Calculated properties

Al2NP (R3m), [11-20] axis strained uniaxially by -0.5%
functional: PBE+D3(BJ)
energy relative to the unstrained cell: 0.133 meV/atom
uniaxial stress, positive in tension: -0.613 GPa

ordered Mo0.5W0.5S2 (P-6m2), +2% (0001) biaxial strain
functional: GFN1-xTB (tight binding)
remark: doubtful: it relaxed to a cell whose proportions differ from the given one's by over 8%
energy relative to the unstrained cell: 8.872 meV/atom
mean in-plane stress, positive in tension: 3.979 GPa

SiC3 (P-4m2), +4.5% biaxial (001) strain at constant perpendicular cell length
functional: Tersoff (force field)
energy relative to the unstrained cell: 214.7 meV/atom
mean in-plane stress, positive in tension: 51.33 GPa

ordered Ba0.5Sr0.5TiO3 (P4/mmm), [100] axis strained uniaxially by +1.2%
functional: GGA-PBEsol
energy relative to the unstrained cell: 1.596 meV/atom
uniaxial stress, positive in tension: 3.428 GPa

ordered In1.5Ga0.5O3 (R3), +3.38% [0001]/[11-20] shear strain
functional: PBE+D3(BJ)
energy relative to the unstrained cell: 2.631 meV/atom
shear stress: 2.024 GPa

Sn3Si4Ge7 (R3m), +1% (0001) biaxial strain
functional: GFN1-xTB (tight binding)
energy relative to the unstrained cell: 1.898 meV/atom
mean in-plane stress, positive in tension: 1.229 GPa

ordered Hf0.5Ti0.5O2 (C2/m), +1% (010) biaxial strain
functional: GGA-PBE
energy relative to the unstrained cell: 2.646 meV/atom
mean in-plane stress, positive in tension: 3.135 GPa

ZrNb3O8 (Cmmm), +1.2% (010) biaxial strain
functional: r²SCAN
energy relative to the unstrained cell: 5.037 meV/atom
mean in-plane stress, positive in tension: 6.333 GPa